| compound | symmetry | theory | states at the Fermi level [per eV per atom] |
|---|---|---|---|
| Mg3Co2Si | Fd-3m | DFT (r2SCAN) | 0.47 |
| FeCo5 | Cmmm | DFT (r2SCAN) | 0.74 |
| FrAmSe4 | P4/nbm | r²SCAN+rVV10 | 0.39 |
| TaNiZn | P-62m | DFT (r2SCAN) | 0.45 |
| Y4InN2S | P-6m2 | DFT (r2SCAN) | 0.41 |
| Y6CuSb2 | P-62m | r²SCAN+rVV10 | 0.64 |
| Y2CoPt3Al4 | P-4m2 | DFT (r2SCAN) | 0.61 |
| SrCa2Ga6 | P6/mmm | DFT (r2SCAN) | 0.41 |